Compound, Space group, Case, Method, Remark, Result
tetragonal Al₄NSb₃, I-42m, +4.5% uniaxial strain along [110], r²SCAN, without LO-TO splitting, highest optical phonon frequency at Γ 547 1/cm
orthorhombic Hf₂MoSi₂Zr, Fmm2, -, TM, -, mean atomic volume 17.3 Å3/atom
monoclinic PtTe₅, P2/m, +3.38% shear strain between [010] and [100], r²SCAN, -, softest optical mode frequency at q = 0 (negative if unstable) 36.86 1/cm
rhombohedral CaF₂N₂Sr₃, R-3m, -, PBEsol, -, mean atomic volume 17.7 Å3/atom
tetragonal As₃KMg₄, P4/mmm, -, AM05, -, C13 7.27 GPa; C33 39.67 GPa; C44 2.70 GPa; Poisson's ratio (Hill) 0.304
monoclinic GePtS₂Se, C2/m, -, HSE06, -, calculated minimum direct energy gap 1.578 eV; hole effective mass (harmonic mean over directions) 0.823 m_0
trigonal Cd₆SeTe₅, P31m, -, TM, -, heat of formation -0.36 eV/atom
trigonal IrNi₂Ru₃, P3m1, -, RPA@PBEsol, doubtful: it includes the strain energy of another functional's geometry, heat of formation 0.03 eV/atom
hexagonal C₂InPdTi₄, P-6m2, -, r²SCAN, -, mean atomic volume 14.0 Å3/atom
trigonal In₂Se (indium(I) selenide), P-3m1, -, PBEsol, -, density of states N(E) averaged over approximately EF ± 0.2 eV 0.311 states/eV per atom; avg. Fermi velocity vF 9.128 10⁵ m/s; G_Hill 17.30 GPa; Young's modulus E in the Hill approximation 44.86 GPa; C11 59.12 GPa; C12 13.16 GPa
rhombohedral Ag₂InSb₂Sn, R3m, -, PET-OMat-S (machine-learned potential), -, bulk modulus B 51 GPa
monoclinic HfMg₅, P2/m, -, r²SCAN, -, density of states N(E) averaged over approximately EF ± 0.4 eV 0.585 states/eV per atom